First-principles data

According to DFT-PBE, Ni2AlBi in Pmn21 has a density of states within about 0.2 eV of the Fermi energy of 0.544 states/eV per atom.
According to optB86b-vdW, the (001) surface plane of rock-salt YSe in Fm-3m (t_film = 14.2 Å) has a density of states within about 0.2 eV of the Fermi energy of 0.447 states/eV per atom.
At the vdW-DF-cx level, a freestanding sheet of TaWS2Te2 in Cm (thickness of 2 layers) shows a density of states within about 0.2 eV of the Fermi energy of 0.702 states/eV per atom.
According to DFT-PBEsol, the (10-10) surface of L11 NiCu in R-3m (6.4 Å film) has a density of states within about 0.2 eV of the Fermi energy of 1.273 states/eV per atom.
At the DFT-PBE level, RuFe in Pm-3m shows a density of states within about 0.2 eV of the Fermi energy of 1.423 states/eV per atom, a ⟨v_F⟩ of 3.600 10⁵ m/s, a spin polarization near the Fermi level of -11.18 % and a largest atomic spin magnetic moment of 2.492 μB.
According to DFT (r2SCAN), a (110)-cut slab of Ra (approximately 11 Å thick, with Ba on the outermost Ra sites) has a density of states within about 0.2 eV of the Fermi energy of 1.042 states/eV per atom.
According to DFT-PBE, the (001) surface plane of C54-TiSi2 (t_film = 10.6 Å) has a density of states within about 0.2 eV of the Fermi energy of 0.567 states/eV per atom.
At the DFT-PBEsol level, the (100) surface plane of LaAuAl3 in I4mm (t_film = 8.7 Å) shows a density of states within about 0.2 eV of the Fermi energy of 0.654 states/eV per atom.